LaAlSe2 [Cm], at 6 GPa | SCAN+rVV10 | absorption edge at α = 10 μm⁻¹: 1.287 eV | reflectivity at 589 nm: 44.79 % | 589 nm refractive index: 4.142 | optical constant k at λ = 589 nm: 1.889 | 193 nm refractive index: 2.048 | optical constant k at λ = 193 nm: 2.205
YC [P63/mmc] | DFT-PBEsol | formation energy: 0.3 eV/atom
TaNiSi2 [Cmcm] | r2SCAN+rVV10 | average volume per atom: 14 Å3/atom
SrTeWO6 [P3] | DFT-HSE06 | theoretical minimum vertical band gap: 4.234 eV
YNiZn4 [F-43m] | DFT-PBEsol | theoretical energy band gap: 0.0 eV
SrNiPdSi [P-6m2] | DFT-r2SCAN | formation energy: -0.6 eV/atom
L12 Ni3Fe [Pm-3m] | r2SCAN-L | total magnetic moment per atom: 1.2 μB/atom; vs observed: saturation moment per atom 1.2 μB (Cu3Au type, ordered, approximate)
TiRu3CN3 [P3m1] | DFT-r2SCAN | formation energy: -0.1 eV/atom
H6VO3F3 [R3m] | HLE17 | maximum local spin moment: 1.929 μB | 50th-percentile optical transition energy: 13.05 eV
Sc3AlO6 [R3], at 9 GPa | DFT-r2SCAN | theoretical minimum vertical band gap: 5.119 eV
8H-ZnS [P63mc] | N12 | direction-averaged hole mass mh (harmonic mean): 0.454 m_e; vs observed: ZnS (phase not stated): hole mass 0.59 m_e
rock-salt ZnO, -1% strain applied along the [111] axis | HSEsol | theoretical energy band gap: 2.7 eV; vs observed: unstrained ZnO (P63mc): band gap 3.3 eV (298 K)
HfZrNb2Ga2 [P4/nmm] | DFT-r2SCAN | near-Fermi-level density of states (DOS, window half-width ≈ 0.4 eV): 0.737 states/eV per atom | total energy with respect to the P4/mmm-ordered phase: -0.588 meV/atom
Si5Ge4Sn [Imm2], +2.4% strain applied along the [001] axis | DFT-PBEsol | average volume per atom: 23 Å3/atom
CrTiSiC3 [P3m1] | PET-OMat-S (machine-learned potential) | compression modulus: 167 GPa
Mg2Zn4Se5Te [Cm], (100) biaxial strain, ε = +1% | DFT-PBEsol | electron band mass: 0.11 m_e
CoSe [Fm-3m] | MACE-MPA-0 (machine-learned potential) | maximum zone-centre phonon frequency ω_max of the modelled cell: 119.0 cm-1
BeCd6Se5Te2 [R3m] | PET-MAD-S 1.6 (machine-learned potential) | formation energy: -0.7 eV/atom
CF5NS2 [P-1] | rev-vdW-DF2 (remark: doubtful: two programs disagree under rev-vdW-DF2) | direction-averaged hole mass mh (harmonic mean): 5.263 m_e
LaY4 [I4/m] | MS-PBEl | near-Fermi-level density of states (DOS, window half-width ≈ 0.2 eV): 1.677 states/eV per atom | total-energy difference E − E_R-3m: 8.59 meV/atom
TiWNi2Si2 [P21/m], at 10 GPa | LAK | near-Fermi-level density of states (DOS, window half-width ≈ 0.4 eV): 0.563 states/eV per atom
Ru2Co2Ni [I4mm] | rVV10 (remark: doubtful: it includes the strain energy of another functional's geometry) | formation energy: 0.2 eV/atom
C6H18Cr2N12 [R-3], -1.6% uniaxial strain along [1-100] | DFT-HSE06 | maximum local spin moment: 2.731 μB
α-O [C2/m], -1.5% biaxial strain in the (100) plane | rVV10 | theoretical energy band gap: 1.1 eV